DFT results

PBEsol predicts that AlB₂N₃ (space group No. 36) has a volume of 7.2 A^3/atom. HSE06 predicts that ScZr3C (space group Pm-3m) (on the lattice of ScZr3O) (remark: doubtful) has a mean density of states in a window of roughly ±0.2 eV centred on E_F of 0.728 states/eV per atom.